Calculated properties

r2SCAN ΔSCF on HSE06 geometries run on SiO2 over Si3N4, N atom (bonded to 3 Si at 1.73 to 1.80 Å; 6.7 Å into the amorphous Si3N4 from the interface) in a stack (remark: atoms' shifts narrowly missed their lab check; one small model of the interface) finished: N 1s CLS vs. mean BE inside a-Si3N4 = 0.18 eV
r2SCAN+rVV10 on r2SCAN geometries run on LiNbO3 (space group #161), cleavage fracture on (01-12) planes, LiNbO3 structure, interlayer spacing of 0.98 Å at the cleavage plane before separation, one face Li-terminated and the other O-terminated (remark: not checked against measurements; may depend on the slab's thickness) finished: relaxed cleavage energy (sum over both faces, 1×1 cell) = 2.19 J m⁻², ideal work of separation W_sep to create two unrelaxed surfaces = 3.05 J m⁻²
B2GP-PLYP-D3(BJ)//ωB97X-D3(BJ) run on gas-phase dissociative ionization e⁻ + BCl(NMe2) → B(NMe2) + Cl⁺ + 2 e⁻ (remark: not checked against measurements) finished: thermochemical onset at 0 K = 16.67 eV
r2SCAN meta-GGA run on InN (space group #186), substitutional Al solute on the In site at the (0001) growth fault (I1), charge state 0 finished: aluminum Bader net charge at the nearest site to the fault plane = 2.48 e, dNN(Al), site closest to fault plane = 1.939 Å, Bader charge on Al in the bulk-like region far from the fault = 2.48 e, nearest-neighbor distance of Al far from the fault = 1.938 Å, V_rel (far from the fault) = -12.3 Å³
PBE0-D3(BJ)/SMD//B3LYP-D4 with no outer waters run on Cl⁻ binding to [NiCl(H2O)5]⁺ in water (giving [NiCl2(H2O)4] + H2O) (remark: the same calculation in ωB97M-V/SMD missed its lab check; the method's mean absolute error on like measurements is 8.8 log units) finished: log₁₀ K_bind (25 °C) = 5.8
rev-vdW-DF2 on r2SCAN+rVV10 geometries run on Hf2Si2O5N2 glass, reaction Si-N + HF → Si-F + H-N of one molecule with one Si-N bond, single representative site, d(Si–N) = 1.7 Å, attacked Si coordination: 2 O + 2 N, leaving N coordination: 3 Si, ∠Si–N–Si = 122° and 123° to the breaking bond (remark: not checked against measurements; a learned potential made the glass; other bonds change too; the search is unsure in glasses with a metal) finished: ΔE(free molecule + empty glass → pre-reaction complex) = -0.79 eV
GGA-PBEsol run on zinc blende GaAs (space group #216), interstitial Li (Li_i) diffusion, path: the lowest for long-range travel, charge +1 (remark: a rival form or path lies close; the same calculation in r2SCAN missed its lab check) finished: lowest principal value of the elastic dipole difference, saddle point minus orientation-averaged ground state (positive = expansive) = -0.6 eV, second-largest eigenvalue of the migration dipole tensor P_sad − ⟨Pgs⟩, ground state averaged over its orientations, positive sign for dilation = 1.8 eV, max. principal value of the migration dipole tensor, transition state minus orientational average of the ground state (> 0 for expansion) = 1.8 eV
r2SCAN + Landauer transport run on C40 NbSi2(0001) / 7 atomic planes of Ta-terminated rock-salt TaN(111) / C40 NbSi2(0001) junction, films in order from the bottom, supercell of 3/7/3 surface cells, strained ≤ 0.6% to match, close-packed rows of each film at 17° then 17° to those of the film below (remark: this method missed its lab check on sharp joins of pure metals; an idealized interface; it has moments that may be an artifact) finished: resistance-area product = 4.57 fΩ m², mean reflection coefficient for electrons = 61.5 %, conductance per area from the Landauer formula = 0.1346 ×10¹⁵ S/m²
ωB97X-D3(BJ) run on gaseous RuBr2(CO)3, name: dibromotricarbonylruthenium finished: r(Ru-Br) (center to ligand) = 2.446 Å, minimum Ru–C distance between central atom and ligand = 1.829 Å, maximum centre-to-ligand Ru–C distance = 1.927 Å, Br–Ru–Br angle = 91 °, smallest angle between Ru–Br and Ru–C bonds at the same Ru atom = 85 °, θ_max(Br–Ru–C) = 171 °
HSE06 ΔSCF on r2SCAN+rVV10 geometries run on hydroxylated (0001) surface of α-Al2O3 with a bridging OH density of 15.3 nm⁻², Hf atom (in C12H30HfN3; bonded to 3 N, and to 3 O of the surface) of the adsorbed product of the step O-H* + Hf(NEt2)4 → O-Hf(NEt2)3* + HNEt2, surface coverage 0.73 nm⁻² (remark: not checked against measurements; the product may have lower forms; less sure for a transition metal in a compound) finished: core-level Hf 4f7/2 binding-energy shift (relative to Hf bonded to 4 N in gaseous Hf(NEt2)4) = -0.59 eV
HSE06 ΔSCF on r2SCAN+rVV10 geometries run on bare monoclinic-phase HfO2 (-111) substrate, C atom (bonded to 3 H and C; 1.9 Å above the adsorbate-free surface's top heavy atom; one of 2 alike) of intact adsorbed AlEt3, surface coverage 0.76 nm⁻² (remark: its lab check passed, but had no case like this) finished: C 1s XPS binding energy referred to the vacuum level of the surface before adsorption and calibrated to a single measured peak = 289.71 eV
scalar-relativistic r2SCAN run on isolated neutral C–Kr atom pair, spin-polarized (unrestricted), lowest state found finished: net number of unpaired electrons at 0.9 Å = 2, net number of unpaired electrons at 1 Å = 2, net number of unpaired electrons at 1.1 Å = 2, net number of unpaired electrons at 1.2 Å = 2, net number of unpaired electrons at 1.3 Å = 2, net number of unpaired electrons at 1.4 Å = 2
r2SCAN meta-GGA run on SiO2 (space group P3121), α-quartz structure, in uniaxial strain normal to (0001), lateral lattice held finished: ΔV/V0 at 15% tensile strain = 15.0 %, ΔV/V0 at 18% tensile strain = 18.0 %, ΔV/V0 at 21% tensile strain = 21.0 %, ΔV/V0 at 24% tensile strain = 24.0 %, ΔV/V0 at 27% tensile strain = 27.0 %, ΔV/V0 at 30% tensile strain = 30.0 %
HSE06 on r2SCAN geometries run on a-InGaZnO4 model prepared by cooling at 3 K/ps, O atom (bonded to 2 In and 1 Ga; 3.91 Å from the defect) at an O vacancy (charge +2; the missing O was bonded to 2 In, 1 Ga and 1 Zn; nearest metals In at 2.4 Å, In at 2.5 Å, Zn at 2.5 Å, Ga at 2.9 Å and Ga at 3.4 Å) (remark: such values missed their lab check; a learned potential made the glass) finished: C_Q (e²qQ/h) of ¹⁷O = 5.89 MHz
HSE06 on r2SCAN geometries run on non-crystalline In–Ga–Zn oxide with [In]:[Ga]:[Zn] = 1:2:1, O atom (neighbours Ga at 1.81 Å (which has 4 O), In at 2.18 Å (5 O), In at 2.18 Å (6 O); 2.78 Å from the defect) at an O vacancy (charge +1; the missing O was bonded to 1 In, 1 Ga and 1 Zn; nearest metals In at 1.9 Å, Zn at 2.0 Å, Ga at 2.7 Å, Zn at 3.4 Å and Ga at 3.5 Å) (remark: a learned potential made the glass; it may ionize in a larger cell; this form is never the stable one in HSE06) finished: spin-up minus spin-down s-electron count in the atomic PAW sphere = 0.006 electrons, l = 1 projected spin population in the atom's PAW augmentation sphere = 0.035 electrons
r2SCAN+rVV10 run on adsorbate-free Mo (110) facet, surface Mo atom (bonded to 10 Mo, and to 2 C of the adsorbate; 0.1 Å above the adsorbate-free surface's top heavy atom) beside reacted tricarbonyl(2,3-dimethylbutadiene)ruthenium (split into C8H10O2Ru (on Mo) and CO (on Mo)), surface coverage 0.89 nm⁻² (remark: other products may be lower) finished: minimum Mo–Mo bond length = 2.65 Å, maximum bond distance r_max(Mo–Mo) = 3.42 Å, minimum substrate–adsorbate bond length d(Mo–C) = 1.98 Å, maximum Mo–C bond distance to the adsorbate = 2.11 Å
HSE06 on r2SCAN geometries run on non-crystalline In–Ga–Zn oxide with [In]:[Ga]:[Zn] = 2:2:1, In atom (bonded to 5 O at 2.07 to 2.28 Å), defect-free, melt-quenched sample 2 (remark: such values missed their lab check, which had only other elements; a learned potential made the glass; the sign means little, as η is near 1) finished: C_Q(¹¹⁵In) = -253 MHz
r2SCAN+rVV10 run on polar orthorhombic (Pca21) HfO2 with Sr on 3.12% of the cation sites and compensating vacancies on 1.56% of the O sites, (001) film at -2% biaxial strain, one quasi-random Hf31SrO63 cell, single domain, axis 1 the long one and 3 along the polarization as counted from fluorite (remark: not checked against measurements) finished: stiffness coefficient C44 = 99 GPa, stiffness coefficient C55 = 102 GPa, stiffness coefficient C66 = 143 GPa
RPBE ΔSCF on r2SCAN+rVV10 geometries run on bare RuAl(110), W atom (bonded to O and 4 Cl, and to 2 Ru of the surface) of intact adsorbed WOCl4, coverage 1.00 per nm² (remark: its lab check passed, but had no case like this; its calibration, in a metal, may not carry over; at best metastable, as a reacted form is lower; less sure for a transition metal in a compound) finished: W 4f7/2 core-level binding energy (CLBE, Fermi-level reference, aligned to one measured peak) = 32.80 eV
ωB97M-V/SMD//B3LYP-D4 run on aqueous cleavage of the Si-Sb bond of SiH2(OH)-SbH2 (a cluster model of antimony-doped silicon) by water, in neat water with 3 additional explicit waters, direct route without adduct formation (remark: this method missed its lab check) finished: electronic energy of the pre-reaction complex with respect to the separated reactants = -29.7 kJ/mol, electronic energy of the first transition state relative to the separated reactants (Si-O forms, Si-Sb breaks and H transfer) = 30.1 kJ/mol, ΔE_elec(separated reactants → IM, bond cleaved, new group on the centre) = -8.8 kJ/mol, second-step (H transfer) transition-state electronic energy relative to the reactants at infinite separation = 3.1 kJ/mol, electronic energy change from the isolated reactants to the product complex = -95.1 kJ/mol
HSE06 hybrid DFT run on N-doped amorphous In-Ga-O (one N_O, In:Ga = 1:5), site: O, original coordination: 3 Ga (1.87, 1.91, 1.92 Å), Fermi level: CBM, reference states: ½N2 and ½O2 (remark: a learned potential made the glass; not checked against measurements, and a related check on crystals missed; a single hole may be bound too weakly; one site in one model) finished: defect formation energy E^f[X^q] for q = 0 = 4.24 eV
transition-state theory on rev-vdW-DF2//r2SCAN+rVV10 run on bare (110) face of tungsten, reaction [C5H14NSi]* + AlMe3 → Me* + [C5H14NSi]AlMe2* (AlMe3 = trimethylaluminium) at a full inhibitor layer of (dimethylamino)trimethylsilane (bound by SiMe3(NMe2) → SiC5H14N* + ½ H2; 2.0 per nm²), 1.48 nm² supercell, gas pressure 10 Pa (remark: not checked against measurements; from a constrained structure, not a true saddle; other bonds change too; the product can fall back, so it assumes a further step that takes 1 s; with estimated vibrations) finished: lg(r_net / s⁻¹) per site, competing pathways excluded, T = 150 °C = 0.7, lg(r_net / s⁻¹) per site, competing pathways excluded, T = 250 °C = -2.1, lg(r_net / s⁻¹) per site, competing pathways excluded, T = 350 °C = -4.2
optB88-vdW//rev-vdW-DF2 run on elementary step CH3C(N)N* → CH3CN* + N* at the Al/Co-terminated (110) surface of CoAl (remark: the same calculation in rev-vdW-DF2 missed its lab check) finished: activation barrier relative to the adsorbed reactant = 1.23 eV
HSE06-D3(BJ)//r2SCAN+rVV10 run on a-Si3N4 slab terminated by NH2 (4.3 nm⁻²) and NH (4.3 nm⁻²), reaction N-H* + Ru(tmm)(CO)3 → N-Ru(CO)3(tmm·H)* (Ru(tmm)(CO)3 = tricarbonyl(trimethylenemethane)ruthenium) at a full inhibitor layer of trichloro(propyl)silane (bound by Si(nPr)Cl3 + H* → SiC3H7Cl2* + HCl; 2.6 per nm²), less one molecule per cell,, 1.16 nm² surface unit cell (remark: not checked against measurements; its edge-sharing tetrahedra may be unusually reactive; one patch of a glass that a learned potential made; the slab has a lower form) finished: ΔE_rxn (separated reactants → adsorbed products) = 0.77 eV